[LAK on r2SCAN geometries] amorphous indium gallium zinc oxide with an atomic ratio of In:Ga:Zn = 2:2:1, O atom (bonded to 1 In, 1 Ga and 1 Zn; 2.74 Å from the defect) at interstitial H (charge +1; as a hydroxyl; nearest metals Ga at 2.3 Å, Ga at 2.5 Å, Zn at 2.6 Å, In at 2.7 Å and Zn at 3.2 Å) (remark: such values missed their lab check; a learned potential made the glass): ¹⁷O QCC (C_Q) = 5.15 MHz
[HSE06 on r2SCAN geometries] amorphous InGaZnO4 (cooled at 3 K/ps), O atom (bonded to 2 In and 1 Ga; 3.45 Å from the defect) at an O vacancy (charge 0; the missing O was bonded to 3 Ga; nearest metals Ga at 1.7 Å, Ga at 1.9 Å, Ga at 2.4 Å, Ga at 2.8 Å and Zn at 3.3 Å) (remark: such values missed their lab check; a learned potential made the glass): ¹⁷O QCC (C_Q) = -5.10 MHz
[r2SCAN] a-InZnO (In:Zn = 1:3), O atom (bonded to 3 Zn; 3.81 Å from the defect) at interstitial H (charge -1; as H on metal; nearest metals Zn at 1.7 Å, In at 1.9 Å, Zn at 2.6 Å, Zn at 2.8 Å and Zn at 3.2 Å) (remark: such values missed their lab check; a learned potential made the glass; usually not the lowest form at this charge): ¹⁷O QCC (C_Q) = -2.57 MHz, asymmetry parameter of the nuclear quadrupole interaction = 0.85
[r2SCAN] a-InGaO (In:Ga = 1:2), O atom (bonded to 2 In and 2 Ga; 3.71 Å from the defect) at interstitial H (charge +1; as a hydroxyl; nearest metals Ga at 2.4 Å, Ga at 2.4 Å, Ga at 2.7 Å, Ga at 2.8 Å and Ga at 3.0 Å) (remark: such values missed their lab check; a learned potential made the glass; includes a lasting rearrangement of the glass; the sign means little, as η is near 1): ¹⁷O QCC (C_Q) = 1.96 MHz, asymmetry parameter of the nuclear quadrupole interaction = 0.93
[r2SCAN] amorphous indium gallium zinc oxide with an atomic ratio of In:Ga:Zn = 1:1:4, O atom (bonded to 2 In and 1 Zn at 1.96 to 2.08 Å), melt-quench model no. 4, without defects (remark: such values missed their lab check; a learned potential made the glass): ¹⁷O QCC (C_Q) = 5.93 MHz, asymmetry parameter of the nuclear quadrupole interaction = 0.64
[r2SCAN] a-GaZnO (Ga:Zn = 1:2), O atom (bonded to 1 Ga and 3 Zn at 1.86 to 2.10 Å), melt-quench model no. 1, without defects (remark: such values missed their lab check; a learned potential made the glass): ¹⁷O QCC (C_Q) = -1.76 MHz, asymmetry parameter of the nuclear quadrupole interaction = 0.53
[LAK on r2SCAN geometries] amorphous indium gallium zinc oxide with an atomic ratio of In:Ga:Zn = 1:3:2, O atom (bonded to 1 In, 2 Ga and 1 Zn; 3.22 Å from the defect) at an O vacancy (charge 0; the missing O was bonded to 3 In and 1 Ga; nearest metals Ga at 1.7 Å, In at 2.2 Å, In at 2.5 Å, In at 2.6 Å and Zn at 3.1 Å) (remark: such values missed their lab check; a learned potential made the glass): ¹⁷O QCC (C_Q) = -1.77 MHz
[HSE06 on r2SCAN geometries] non-crystalline In2O3, O atom (bonded to 4 In; 3.83 Å from the defect) at interstitial H (charge -1; as a hydroxyl; nearest metals In at 2.2 Å, In at 2.4 Å, In at 2.5 Å, In at 3.0 Å and In at 3.4 Å) (remark: such values missed their lab check; a learned potential made the glass; it may ionize in a larger cell; metals trap two of the electrons, and in HSE06 such forms are almost never as stable as charge +1; the sign means little, as η is near 1): ¹⁷O QCC (C_Q) = -2.32 MHz
[r2SCAN] a-InGaO (In:Ga = 1:1), O atom (bonded to 2 In and 1 Ga; to 2 In and 2 Ga without the defect; 2.64 Å from the defect) at an O vacancy (charge 0; the missing O was bonded to 4 In; nearest metals In at 1.7 Å, In at 2.1 Å, In at 2.5 Å, In at 2.6 Å and Ga at 3.8 Å) (remark: such values missed their lab check; a learned potential made the glass; includes a lasting rearrangement of the glass; the sign means little, as η is near 1): ¹⁷O QCC (C_Q) = -1.27 MHz, asymmetry parameter of the nuclear quadrupole interaction = 0.99
[HSE06 on r2SCAN geometries] amorphous indium gallium zinc oxide with an atomic ratio of In:Ga:Zn = 2:1:1, O atom (bonded to 1 In, 1 Ga and 1 Zn; to 2 In and 1 Zn without the defect; 2.48 Å from the defect) at an O vacancy holding one H (charge -1; as H on metal; the missing O was bonded to 1 In and 2 Ga; nearest metals Ga at 1.8 Å, In at 2.1 Å, Ga at 2.7 Å, In at 3.2 Å and Zn at 3.3 Å) (remark: such values missed their lab check; a learned potential made the glass; it may ionize in a larger cell; metals trap two of the electrons, and in HSE06 such forms are almost never as stable as charge +1; includes a lasting rearrangement of the glass): ¹⁷O QCC (C_Q) = -3.70 MHz
[LAK on r2SCAN geometries] amorphous indium gallium zinc oxide with an atomic ratio of In:Ga:Zn = 1:1:2, O atom (bonded to 2 Ga and 1 Zn; to 1 Ga and 2 Zn without the defect; 3.24 Å from the defect) at an O vacancy (charge +2; the missing O was bonded to 2 In and 2 Zn; nearest metals Zn at 2.0 Å, In at 2.4 Å, In at 2.4 Å, Zn at 3.0 Å and Ga at 3.4 Å) (remark: such values missed their lab check; a learned potential made the glass; includes a lasting rearrangement of the glass): ¹⁷O QCC (C_Q) = 4.24 MHz
[LAK on r2SCAN geometries] a-InGaO (In:Ga = 3:1), O atom (neighbours In at 2.12 Å (which has 6 O), In at 2.17 Å (5 O), In at 2.26 Å (6 O), In at 2.27 Å (5 O); 2.76 Å from the defect) at an O vacancy (charge +2; the missing O was bonded to 2 In and 1 Ga; nearest metals In at 2.4 Å, In at 2.5 Å, Ga at 3.0 Å, In at 3.2 Å and Ga at 3.4 Å) (remark: such values missed their lab check; a learned potential made the glass): ¹⁷O QCC (C_Q) = 2.37 MHz, asymmetry parameter of the nuclear quadrupole interaction = 0.63
[HSE06 on r2SCAN geometries] a-InZnO (In:Zn = 1:1), O atom (bonded to 2 In and 1 Zn; 2.40 Å from the defect) at interstitial H (charge -1; as H on metal; nearest metals In at 2.0 Å, In at 2.0 Å, Zn at 2.8 Å, In at 2.9 Å and In at 3.8 Å) (remark: such values missed their lab check; a learned potential made the glass; usually not the lowest form at this charge): ¹⁷O QCC (C_Q) = 6.68 MHz
[HSE06 on r2SCAN geometries] amorphous In-Ga-Zn oxide (In:Ga:Zn = 1:4:1), O atom (bonded to 2 Ga and 1 Zn; 2.65 Å from the defect) at an O vacancy (charge 0; the missing O was bonded to 1 In and 1 Ga; nearest metals Ga at 1.6 Å, In at 1.7 Å, Ga at 2.8 Å, Zn at 3.0 Å and Ga at 3.7 Å) (remark: such values missed their lab check; a learned potential made the glass): ¹⁷O QCC (C_Q) = 5.12 MHz
[r2SCAN] amorphous indium gallium zinc oxide with an atomic ratio of In:Ga:Zn = 10:1:1, O atom (of a hydroxyl; neighbours Zn at 1.97 Å (which has 4 O), In at 2.28 Å (6 O), In at 2.45 Å (6 O); H at 0.992 Å; 0.99 Å from the defect) at interstitial H (charge -1; as a hydroxyl; nearest metals In at 2.6 Å, Zn at 2.6 Å, In at 2.7 Å, In at 2.8 Å and Zn at 2.9 Å) (remark: such values missed their lab check; a learned potential made the glass; it may ionize in a larger cell; metals trap two of the electrons, and in HSE06 such forms are almost never as stable as charge +1): ¹⁷O QCC (C_Q) = -4.74 MHz, asymmetry parameter of the nuclear quadrupole interaction = 0.42
[LAK on r2SCAN geometries] a-InZnO (In:Zn = 1:5), O atom (bonded to 1 In and 3 Zn; to 2 In and 2 Zn without the defect; 1.81 Å from the defect) at an O vacancy (charge +2; the missing O was bonded to 4 Zn; nearest metals Zn at 1.7 Å, Zn at 2.1 Å, Zn at 2.9 Å, Zn at 2.9 Å and Zn at 3.0 Å) (remark: such values missed their lab check; a learned potential made the glass): ¹⁷O QCC (C_Q) = 3.75 MHz